Simulation summary

compound; space group; method; remark; result
Nd2MnPdO6; P21/c; r2SCAN+U; 4f moments left out; "largest atomic moment 3.76 μB; magnetisation 0.00 T; lead of parallel spins over the best other order -57 meV per magnetic atom"
AgMn2F6; No. 146; r2SCAN+U; -; "largest atomic moment 4.26 μB; magnetisation 0.00 T; lead of parallel spins over the best other order -3 meV per magnetic atom"
Tl2Bi2MnSe5; No. 166; r2SCAN+rVV10; the magnetic order is undecided; "largest atomic moment 4.44 μB; magnetisation 0.00 T; size of the spin polarisation at Fermi level 0.0 %; lead of parallel spins over the best other order -1 meV per magnetic atom"
Cu4NiGe2S7; No. 5; r2SCAN; -; "largest atomic moment 1.20 μB; magnetisation 0.00 T; size of the spin polarisation at Fermi level 0.0 %; lead of parallel spins over the best other order -11 meV per magnetic atom"
CsCr5Te8; No. 12; r2SCAN; -; "largest atomic moment 3.23 μB; magnetisation 0.44 T; size of the spin polarisation at Fermi level 98 %; lead of parallel spins over the best other order 11 meV per magnetic atom"
NaCr3O8; No. 12; r2SCAN; -; "largest atomic moment 2.24 μB; magnetisation 0.00 T; lead of parallel spins over the best other order -10 meV per magnetic atom"
iron(III) titanate (Fe2TiO5); No. 9; r2SCAN+U; -; "largest atomic moment 3.97 μB; magnetisation 0.00 T; lead of parallel spins over the best other order -143 meV per magnetic atom"
TlWCl6; No. 119; r2SCAN; -; "largest atomic moment 0.57 μB; magnetisation 0.00 T"